Calculated properties

r²SCAN run on tetragonal Fr2MnI2Cl4 [No. 139], +1% biaxial strain in the (001) plane finished: lattice strain perpendicular to the (001) planes = -3.496 %
r²SCAN run on tetragonal Pb4CGe3 [No. 115], +1.5% biaxial strain in the (001) plane finished: lattice strain perpendicular to the (001) planes = -1.680 %
HSE06 run on tetragonal InGa3P2Sb2 [No. 115], -2% biaxial strain in the (001) plane finished: lattice strain perpendicular to the (001) planes = 1.792 %
HSE06 run on tetragonal Zn3S2Te [No. 119], +3.6% biaxial strain in the (001) plane finished: lattice strain perpendicular to the (001) planes = -4.409 %